DFT results

formula & case & functional & enthalpy relative to the P63/mmc structure [meV/atom] \\
\hline
β-quartz O2Si & at 4 GPa & PBE+D3(BJ) & -113.7 \\